First-principles data

Compound	Symmetry	System	Theory	Remark	Result
polar orthorhombic (Pca21) ZrO2 with Mg on 3.12% of the cation sites and compensating vacancies on 1.56% of the O sites	-	clamped to the polar phase's (001) plane at -2% biaxial strain, in its own lowest orientation, one quasi-random Zr31MgO63 cell	LDA	not checked against measurements	shortest edge of the pseudocubic cell 4.914 Å; middle edge of the pseudocubic cell 5.099 Å; longest edge of the pseudocubic cell 5.228 Å
amorphous HfO2 with 6.7 OH groups/nm²	-	C atom (bonded to 3 H and C; one of 3 alike) of intact adsorbed NEt3, surface concentration Γ = 0.84 nm⁻²	HSE06 ΔSCF on r2SCAN+rVV10 geometries	its lab check passed, but had no case like this; one small patch, and a learned potential made the glass	core-level C 1s binding energy (from the vacuum level of the adsorbate-free surface, calibrated to one measured line) 289.65 eV
substitutional W at a site 2.4 Å below the Al(111) surface	-	-	RPBE on rescaled rev-vdW-DF2 geometries	the same calculation in rev-vdW-DF2 missed its lab check on pure metals	substitution energy (W taken from solid W, Al returned to solid Al) 0.03 eV; segregation energy (from the like site 4.7 Å deep, negative if this site is favored) 0.38 eV
neutral Si atom interacting with a neutral Pt atom in vacuum	-	lowest-lying state found, measured from the free-atom dissociation limit	scalar-relativistic r2SCAN	not checked against measurements; lacks spin-orbit coupling, which matters here	interaction energy (0.9 Å apart) 194.1 eV; interaction energy (1 Å apart) 119.7 eV; interaction energy (1.1 Å apart) 73.09 eV; interaction energy (1.2 Å apart) 43.95 eV; interaction energy (1.3 Å apart) 25.14 eV; interaction energy (1.4 Å apart) 13.17 eV
amorphous oxide with a metal composition of In:Ga:Zn = 2:1:3	-	Zn atom (bonded to 4 O; 2.59 Å from the defect) at interstitial H (charge -1; as a hydroxyl; nearest metals Ga at 2.4 Å, Zn at 2.5 Å, Zn at 2.5 Å, In at 2.5 Å and Zn at 2.6 Å)	LAK on r2SCAN geometries	such values missed their lab check; a learned potential made the glass; it may ionize in a larger cell; metals trap two of the electrons, and in HSE06 such forms are almost never as stable as charge +1; includes a lasting rearrangement of the glass	quadrupole coupling C_Q of ⁶⁷Zn -25.9 MHz
a free-standing (0001) film of 6 cation layers cut from wurtzite (P63mc) GaN	-	2×2 cell, with 3 × (F⁻ added on the positive face and H⁺ added on the negative face) per 35 Å² cell	r2SCAN+rVV10	not checked against measurements	mean bond length of F bound to 2 cations (at the polarization's positive face) 2.09 Å; mean Bader charge of F bound to 2 cations (at the polarization's positive face) -0.77 e; mean bond length of N bound to 4 cations (at the polarization's positive face) 1.95 Å; mean Bader charge of N bound to 4 cations (at the polarization's positive face) -1.58 e
gas-phase dissociation P(NMe2)3 → P(NMe2)2 + NMe2	-	-	B2GP-PLYP-D3(BJ)//ωB97X-D3(BJ)	not checked against measurements	bond dissociation energy at 0 K 2.91 eV
bare Mo(110)	-	Zn atom (bonded to 4 Mo of the surface) of the adsorbed product of the step ZnEt* → Zn* + Et* (earlier: ZnEt2 dissociates at its bond to Et), coverage 0.89 per nm²	RPBE ΔSCF on r2SCAN+rVV10 geometries	not checked against measurements; the product may have lower forms	core-level Zn 2p3/2 binding-energy shift (relative to Zn bonded to 2 C in gaseous ZnEt2, after adding the adsorbate-free surface's work function) -2.70 eV
elementary step CCCCC* → CCCC* + C* on the Al-terminated (110) surface of γ-phase TiAl	-	-	harmonic transition-state theory on r2SCAN+rVV10//rev-vdW-DF2	the same calculation in rev-vdW-DF2 missed its lab check on barriers; the saddle has no imaginary mode on a rigid slab; the slab's lower magnetic state isn't used	log10 of the forward rate constant in s⁻¹ (200 °C) -5.9; log10 of the forward rate constant in s⁻¹ (300 °C) -2.5; log10 of the forward rate constant in s⁻¹ (400 °C) -0.2; log10 of the backward rate constant in s⁻¹ (300 °C, per site at unit coverages) 1.3
gas-phase reaction [GaCl]2 → 2 GaCl	-	-	r2SCAN-D4//PBE0-D3(BJ)	-	dissociation enthalpy at 298 K 63.3 kJ/mol
quartz (silicon dioxide)	P3221	magnesium-on-silicon substitution complexed with the hydrogen interstitial, charge 0, spin 1/2, about C1 symmetry, nucleus: O with 1 Si at 1.62 Å and 1 Mg at 1.87 Å, 2.61 Å from the atom with the most spin	r2SCAN on HSE06 geometries	in a test radical the isotropic part was over 25% off the all-electron value	isotropic ¹⁷O hyperfine coupling a -56.9 MHz; axial ¹⁷O hyperfine coupling b (A∥ = a + 2b) -68.5 MHz
a free-standing (001) film of 6 cation layers cut from tetragonal (P42/nmc) Hf0.5Zr0.5O2	-	indexed on a 3.6 × 3.6 × 5.2 Å cell, Hf and Zr in alternate planes, with 2 H2O taken up on each face per 26 Å² cell	r2SCAN+rVV10	not checked against measurements; it may have no barrier to the lower form; sensitive to the arrangement of H; only metastable	magnitude of the difference between its faces' vacuum levels 0.00 eV; change in ionisation energy from the bare film (from the bulk band edge, mean of both faces) -1.62 eV
bare a-InGaZnO4	-	surface Ga atom (bonded to 3 O, and to N of the adsorbate; 1.9 Å below the adsorbate-free surface's top heavy atom) beside reacted ZrCp(NMe2)3 (split into C9H17N2Zr (on O and Zn) and C2H6N (on Ga)), surface concentration Γ = 0.86 nm⁻²	HSE06 ΔSCF on r2SCAN+rVV10 geometries	its lab check passed, but had no case like this; one small patch, and a learned potential made the glass; its calibration, in a metal, may not carry over; other products may be lower	core-level Ga 2p3/2 binding energy (from the vacuum level of the adsorbate-free surface, calibrated to one measured line) 1122.90 eV
hexafluoroacetylacetone (enol) adsorbed on bare α-MoO3(010)	-	0.77 intact molecules per nm²	rev-vdW-DF2//r2SCAN+rVV10	not checked against measurements	adsorption energy (negative if bound) -0.31 eV
a 6-atom Pt cluster on bare WC(0001), ending in W	-	unreacted with the surface	PBEsol	the same calculation in r2SCAN+rVV10 missed its lab check; a larger cell may hold a lower, longer shape	energy of the heaped or upright form less the flat-lying form 1.82 eV
C-Si bond scission in adsorbed SiC to give C* + Si* on Al/Sc-terminated Al3Sc(111)	-	-	harmonic transition-state theory on RPBE//rev-vdW-DF2	an adsorbed atom has sunk below the surface	log10 of the backward rate constant in s⁻¹ (300 °C, per site at unit coverages) 0.0
the aqueous half-reaction [Cu(C2O4)2(H2O)]²⁻ + e⁻ ⇌ [Cu(C2O4)2]³⁻ + H2O	-	ligand, in any protonation state: oxalate	r2SCAN-D4/SMD//B3LYP-D4 with no outer waters and a literature proton hydration energy	the same calculation in ωB97M-V/SMD missed its lab check; the method's mean absolute error on like measurements is 0.26 V	standard reduction potential vs SHE -0.87 V
As_Si substitutional defect at the (011) twin boundary in C54-type TiSi2	-	on the Si site 1.1 Å from the boundary plane, 1 solute atom per 1.13 nm², a < b < c setting	r2SCAN	not checked against measurements	segregation energy from a substitutional site in bulk TiSi2 (negative if bound) 0.18 eV
amorphous oxide with a metal composition of In:Ga:Zn = 3:1:2	-	In atom (bonded to 6 O; 3.44 Å from the defect) at an O vacancy holding one H (charge +1; as H on metal; the missing O was bonded to 3 In and 1 Zn; nearest metals Zn at 1.7 Å, In at 2.2 Å, In at 2.5 Å, In at 2.6 Å and In at 3.4 Å)	HSE06 on r2SCAN geometries	such values missed their lab check, which had only other elements; a learned potential made the glass; includes a lasting rearrangement of the glass	quadrupole coupling C_Q of ¹¹⁵In 152 MHz
the gas-phase reaction Al(C2H5)2(CH3) → Al(C2H5)2 + CH3	-	-	a collision-limit estimate on ωB97M-V//PBE0-D3(BJ) with Lindemann falloff	not checked against measurements	log10 of an upper bound on the rate constant in s⁻¹ (300 °C, in 100 Pa of N2) -14.7
monoclinic gallia	-	lithium interstitial, chemical potentials referenced to the elemental phases	rev-vdW-DF2 with HSE06 band edges	a lower state may be missing; not checked against measurements	formation energy with Fermi level in mid gap -1.72 eV; most stable charge with Fermi level in mid gap 1 e
bare Ru(0001)	-	reaction RuO4 → RuO3* + O* at a full inhibitor layer of iodoethane (bound by EtI → C2H4* + I* + ½ H2; 2.5 per nm²), 1.57 nm² cell	optB88-vdW//r2SCAN+rVV10	not checked against measurements; from a constrained structure, not a true saddle; the inhibitors move aside, over an unknown barrier	transition-state energy (relative to the separated reactants) -3.63 eV; shift of the transition-state energy by the inhibitor (inhibited less uninhibited surface, each at its best site) 0.94 eV
a shorted capacitor of polar (Pca21) Hf0.5Zr0.5O2 (001) between O-ended RuO2(100) electrodes	-	8 cation planes thick, ordered alloy, rutile RuO2 strained to fit the film, abrupt single-domain model, polarization counted from cubic fluorite, polarized from bottom to top, with one O vacancy in the outermost layer at the bottom interface, one per 79 Å², neutral cell	RPBE on r2SCAN+rVV10 geometries	not checked against measurements; an energy is sensitive to spin; the film became distorted at an interface	vacancy formation energy (relative to O2 at 0 K, uncorrected) 1.16 eV
gas-phase dissociation Zr(allyl)Cl3⁻ → ZrCl3⁻ + allyl	-	-	ωB97M-V//ωB97X-D3(BJ)	not checked against measurements; a ground state's spin is unsure	dissociation energy at 0 K 2.97 eV